DFT results

With r2SCAN+rVV10, we obtain for As₂Ba₄Bi in #122 a spectral reflectance R(λ) at 450 nm of 31 %, a spectral reflectance R(λ) at 550 nm of 34 %, a spectral reflectance R(λ) at 633 nm of 31 % and a spectral reflectance R(λ) at 650 nm of 29 %. Calculations on GaMgPt₂ in #139 with DFT (r2SCAN) yield a spectral reflectance R(λ) at 450 nm of 48 %, a spectral reflectance R(λ) at 550 nm of 49 %, a spectral reflectance R(λ) at 633 nm of 61 % and a spectral reflectance R(λ) at 650 nm of 62 %. Calculations on AuNiPd₂ in #166 with DFT (r2SCAN) yield a spectral reflectance R(λ) at 450 nm of 63 %, a spectral reflectance R(λ) at 550 nm of 64 %, a spectral reflectance R(λ) at 633 nm of 66 % and a spectral reflectance R(λ) at 650 nm of 66 %. With DFT (r2SCAN), we obtain for Ca₇Mg₃ in #12 a spectral reflectance R(λ) at 450 nm of 60 %, a spectral reflectance R(λ) at 550 nm of 72 %, a spectral reflectance R(λ) at 633 nm of 75 % and a spectral reflectance R(λ) at 650 nm of 75 %. With DFT (r2SCAN), we obtain for HfZrGa6 in P4/mmm a spectral reflectance R(λ) at 450 nm of 61 %, a spectral reflectance R(λ) at 550 nm of 55 %, a spectral reflectance R(λ) at 633 nm of 62 % and a spectral reflectance R(λ) at 650 nm of 64 %. With DFT (r2SCAN), we obtain for Ga₃RhSc₂ in #194 a spectral reflectance R(λ) at 450 nm of 45 %, a spectral reflectance R(λ) at 550 nm of 54 %, a spectral reflectance R(λ) at 633 nm of 52 % and a spectral reflectance R(λ) at 650 nm of 52 %. Calculations on Ag₂Al₃Ca₂ in #12 with DFT (r2SCAN) yield a spectral reflectance R(λ) at 450 nm of 59 %, a spectral reflectance R(λ) at 550 nm of 60 %, a spectral reflectance R(λ) at 633 nm of 61 % and a spectral reflectance R(λ) at 650 nm of 61 %. With DFT (r2SCAN), we obtain for MgAg12Al6 in R-3 a spectral reflectance R(λ) at 450 nm of 69 %, a spectral reflectance R(λ) at 550 nm of 72 %, a spectral reflectance R(λ) at 633 nm of 72 % and a spectral reflectance R(λ) at 650 nm of 73 %. Calculations on Ba₈Pt₃Rh in #166 with r2SCAN+rVV10 yield a spectral reflectance R(λ) at 450 nm of 28 %, a spectral reflectance R(λ) at 550 nm of 40 %, a spectral reflectance R(λ) at 633 nm of 37 % and a spectral reflectance R(λ) at 650 nm of 37 %. Calculations on C₃HfTi₂ in #164 with DFT (r2SCAN) yield a spectral reflectance R(λ) at 450 nm of 42 %, a spectral reflectance R(λ) at 550 nm of 44 %, a spectral reflectance R(λ) at 633 nm of 46 % and a spectral reflectance R(λ) at 650 nm of 46 %. Calculations on Cu₂Sr in #191 with DFT (r2SCAN) yield a spectral reflectance R(λ) at 450 nm of 49 %, a spectral reflectance R(λ) at 550 nm of 51 %, a spectral reflectance R(λ) at 633 nm of 53 % and a spectral reflectance R(λ) at 650 nm of 54 %. Calculations on Ag₂Au₉Ga₄ in #164 with DFT (r2SCAN) yield a spectral reflectance R(λ) at 450 nm of 64 %, a spectral reflectance R(λ) at 550 nm of 73 %, a spectral reflectance R(λ) at 633 nm of 81 % and a spectral reflectance R(λ) at 650 nm of 82 %. With DFT (r2SCAN), we obtain for FeNp in #227 a spectral reflectance R(λ) at 450 nm of 62 %, a spectral reflectance R(λ) at 550 nm of 69 %, a spectral reflectance R(λ) at 633 nm of 67 % and a spectral reflectance R(λ) at 650 nm of 66 %. Calculations on Ag₃Ga₈Sr₃ in #71 with DFT (r2SCAN) yield a spectral reflectance R(λ) at 450 nm of 59 %, a spectral reflectance R(λ) at 550 nm of 57 %, a spectral reflectance R(λ) at 633 nm of 60 % and a spectral reflectance R(λ) at 650 nm of 60 %. With DFT (r2SCAN), we obtain for AlCo₃ in #221 a spectral reflectance R(λ) at 450 nm of 55 %, a spectral reflectance R(λ) at 550 nm of 49 %, a spectral reflectance R(λ) at 633 nm of 60 % and a spectral reflectance R(λ) at 650 nm of 61 %. Calculations on HfTa2Si2 in P4/mbm with DFT (r2SCAN) yield a spectral reflectance R(λ) at 450 nm of 48 %, a spectral reflectance R(λ) at 550 nm of 53 %, a spectral reflectance R(λ) at 633 nm of 55 % and a spectral reflectance R(λ) at 650 nm of 55 %. Calculations on Ti2AgN in Pmmn with DFT (r2SCAN) yield a spectral reflectance R(λ) at 450 nm of 48 %, a spectral reflectance R(λ) at 550 nm of 51 %, a spectral reflectance R(λ) at 633 nm of 56 % and a spectral reflectance R(λ) at 650 nm of 58 %. With DFT (r2SCAN), we obtain for H₂Hf₂Os in #139 a spectral reflectance R(λ) at 450 nm of 42 %, a spectral reflectance R(λ) at 550 nm of 44 %, a spectral reflectance R(λ) at 633 nm of 44 % and a spectral reflectance R(λ) at 650 nm of 44 %. Calculations on Au₂BaSi in #122 with DFT (r2SCAN) yield a spectral reflectance R(λ) at 450 nm of 40 %, a spectral reflectance R(λ) at 550 nm of 42 %, a spectral reflectance R(λ) at 633 nm of 48 % and a spectral reflectance R(λ) at 650 nm of 50 %. Calculations on BaZn₃ in #194 with DFT (r2SCAN) yield a spectral reflectance R(λ) at 450 nm of 61 %, a spectral reflectance R(λ) at 550 nm of 57 %, a spectral reflectance R(λ) at 633 nm of 50 % and a spectral reflectance R(λ) at 650 nm of 54 %. With DFT (r2SCAN), we obtain for La2Ag2Zn15 in R-3m a spectral reflectance R(λ) at 450 nm of 66 %, a spectral reflectance R(λ) at 550 nm of 65 %, a spectral reflectance R(λ) at 633 nm of 64 % and a spectral reflectance R(λ) at 650 nm of 64 %. Calculations on IrLa₃Mg₃Pd₂ in #189 with DFT (r2SCAN) yield a spectral reflectance R(λ) at 450 nm of 46 %, a spectral reflectance R(λ) at 550 nm of 47 %, a spectral reflectance R(λ) at 633 nm of 61 % and a spectral reflectance R(λ) at 650 nm of 63 %. With DFT (r2SCAN), we obtain for Au2AlSn in R-3m a spectral reflectance R(λ) at 450 nm of 68 %, a spectral reflectance R(λ) at 550 nm of 75 %, a spectral reflectance R(λ) at 633 nm of 76 % and a spectral reflectance R(λ) at 650 nm of 75 %. With r2SCAN+rVV10, we obtain for Cu₂HfLi₂Te₄ in #12 a spectral reflectance R(λ) at 450 nm of 29 %, a spectral reflectance R(λ) at 550 nm of 37 %, a spectral reflectance R(λ) at 633 nm of 40 % and a spectral reflectance R(λ) at 650 nm of 41 %.